[DFT-PBEsol] NiAl2 in Fm-3m, cubic: K0 = 121 GPa
[DFT-PBEsol] PdLi4 in Immm, orthorhombic: K0 = 30 GPa
[r2SCAN+D3(BJ)] Ti2SiSbTe2 in P-4m2, tetragonal: K0 = 94 GPa
[DFT-PBEsol] Mo3Si2 in P4/mbm, tetragonal: K0 = 243 GPa
[PET-OMAD-S (machine-learned potential)] InGa3Sb2As2 in R3m, rhombohedral, under 8 GPa: K0 = 89 GPa
[PET-OMat-S (machine-learned potential)] Zn7HgSe7Te in P3m1, trigonal: K0 = 51 GPa
[MACE-MPA-0 (machine-learned potential)] VSnO2 in R-3m (remark: doubtful: the cell is unstable against strain in DFT): K0 = 121 GPa
[MACE-MPA-0 (machine-learned potential)] Ba4RhP in C2/m, monoclinic: K0 = 8 GPa
[DFT (r2SCAN)] ZrFeC2 in P4/nmm: K0 = 266 GPa
[SevenNet-0 (machine-learned potential)] PtCu15 in P-6m2, hexagonal: K0 = 147 GPa
[rigid-ion Morse (force field)] cassiterite (SnO2): K0 = 214 GPa [observed: bulk modulus = 212.3 GPa (adiabatic)]
[EAM (force field)] CoAg4Ni3 in Pm, monoclinic: K0 = 123 GPa
[DFT (LDA)] Ga3N2As in I-4m2, tetragonal: K0 = 132 GPa
[MACE-MPA-0+D3(BJ) (machine-learned potential)] wolframite-type GaTaO4: K0 = 193 GPa
[PET-OMat-S (machine-learned potential)] Au6CdSb in Pmm2, orthorhombic: K0 = 108 GPa
[MACE-MPA-0 (machine-learned potential)] NbAu2Zn in Fm-3m, cubic: K0 = 142 GPa
[EAM (force field)] AgAl7 in Fm-3m, cubic: K0 = 88 GPa
[DFT (LDA)] SrGeF in R-3m, rhombohedral: K0 = 69 GPa
[PET-OMat-S (machine-learned potential)] Zr4RhCo in I422: K0 = 112 GPa
[PET-OMat-S (machine-learned potential)] TaPt4Ni4 in I4/mmm, tetragonal: K0 = 226 GPa
[MACE-MPA-0 (machine-learned potential)] Ba3CdO4 in Cmmm, orthorhombic: K0 = 48 GPa
[SevenNet-0 (machine-learned potential)] FeGa in Pm-3m, cubic: K0 = 113 GPa
[SevenNet-0 (machine-learned potential)] Ag7Al in Fmmm, orthorhombic: K0 = 91 GPa
[DFT (r2SCAN)] AlCrRh4Ga2 in P4/mmm: K0 = 208 GPa